Cu2AgAuGa4O8 (C2/m) was studied in HSE06 hybrid DFT, where its energy of formation equals -1.33 eV per atom.
Within HSE06 hybrid DFT, Zn2Al7 (P-31m, no. 162) (remark: doubtful: it includes the strain energy of another functional's geometry) is found to have an energy of formation of 0.03 eV per atom.
Within GGA-PBEsol, BaZn2Al5 (Immm) is found to have an energy of formation of -0.16 eV per atom.
ordered K0.6Na0.4I (Immm, no. 71) was studied in SevenNet-l3i5 (machine-learned potential), where its energy of formation equals -1.50 eV per atom.
Ta2VRu5 (Pbam) was studied in r2SCAN+SOC (remark: doubtful: it includes the strain energy of another functional's geometry), where its energy of formation equals -0.39 eV per atom.
Within OFR2, W2Ir3Co3 (P-6m2, no. 187) (remark: doubtful: it includes the strain energy of another functional's geometry) is found to have an energy of formation of -0.20 eV per atom.
Within PET-MAD-S 1.6 (machine-learned potential), CaSn3Se4 (Pm-3m, no. 221) is found to have an energy of formation of -0.88 eV per atom.
Sc2InN (P6_3/mmc, no. 194) was studied in r2SCAN meta-GGA, where its energy of formation equals -1.35 eV per atom.
Ti2GaC (R3m) was studied in SOGGA (remark: doubtful: it includes the strain energy of another functional's geometry), where its energy of formation equals -0.80 eV per atom.
LiSnAs (R-3m) was studied in SevenNet-0 (machine-learned potential), where its energy of formation equals -0.40 eV per atom.
AgSbS3 (C2/m, no. 12) was studied in r2SCAN meta-GGA, where its energy of formation equals -0.15 eV per atom.
Within DFT-LDA, Cs2K2CdAsP (R3m, no. 160) is found to have an energy of formation of -0.41 eV per atom.